Computed values

Within HSE, Hg3MoO4 (P2/c) is found to have a calculated minimum direct energy gap of 1.40 eV and a calculated SOC-corrected band gap of 1.35 eV.